At the r²SCAN level, MnRhTe [F-43m] shows a D(E) averaged from about 0.2 eV below to about 0.2 eV above EF of 0.436 states/eV per atom, a mean Fermi speed of 5.563 10⁵ m/s, a spin polarisation near the Fermi level of 64.47 %, an arithmetic mean of the Voigt and Reuss shear moduli of 29.23 GPa, an isotropic Young's modulus in the Voigt–Reuss–Hill (VRH) scheme of 80.77 GPa and an elastic modulus C11 of 145.3 GPa. At the SCAN+rVV10 level, Au2CdGeS3Te [Cm] shows a D(E) averaged from about 0.2 eV below to about 0.2 eV above EF of 0.026 states/eV per atom.